Calculated properties

When VSrO3 (010) [P21/m] (7.9 Å film) is calculated with DFT-HSE06, the ionisation energy is 4.64 eV.
We ran mBEEF on AlScN2 (11-20) [P3m1] (5.0 Å film) and found that its ionisation energy is 4.56 eV.
We ran DFT-HSE06 on a (001) thin film of ZnNi4O5 (about 7 Å thick ({110} on the underlying cubic axes), with Fe for the outermost Ni) and found that its ionisation energy is 4.99 eV.
When CoCaLiH6 (110) [F-43m] (7.1 Å film) is calculated with LAK, the ionisation energy is 5.39 eV.
We ran r2SCAN+D3(BJ) on a two-dimensional crystal of AlLiP2S6 [C2/c] (2 layers) and found that its ionisation energy is 6.69 eV.
When SrBaSi (110) [F-43m] (5.5 Å film) is calculated with N12-SX, the ionisation energy is 2.33 eV.
We ran DFT-PBEsol on HfCu2Ba2S5 (010) [C2/m] (3.9 Å film) and found that its ionisation energy is 4.75 eV.
When BiMnCsCl6 (11-20) [P312] (13.7 Å film) is calculated with HISS, the ionisation energy is 7.94 eV.